First-principles data

Compound	Space group	Method	Mean electron mass [electron masses]
La₂TaSbO₈	Cm	GGA-PBEsol	1.47